## Re diffusion along the Σ5 (210)[001] symmetric tilt grain boundary in bcc Mo
DFT (PBEsol) results
remark: the same calculation in r2SCAN missed its lab check
substitutional Re energy relative to the most stable Re site there: 0.00 eV
energy difference between the Re interstitial or interstitialcy and the most stable state of Re there: 1.84 eV